formula  case  theory  remark  shortest bond length Ir-Ir [Å]  longest bond length Ir-Ir [Å]  bond length Ir-C (to the adsorbate) [Å]  bond length Ir-Al (to the adsorbate) [Å]
pristine iridium (111) substrate  surface Ir atom (bonded to 9 Ir, and to C and Al of the adsorbate; 0.2 Å above the adsorbate-free surface's top heavy atom) beside the adsorbed product of the step AlHMe2 → AlMe2* + H*, coverage 0.98 per nm²  r2SCAN+rVV10  the product may have lower forms  2.70  2.84  2.16  2.61